Calculated properties

Calculations on orthorhombic Ca2Cl6Pb (space group Pnnm, no. 58) with DFT (PBEsol) yield a density of 3.21 g/cm³.
With vdW-DF-cx, we obtain for BiAsF6 (space group R3) a formation energy of -2.22 eV per atom.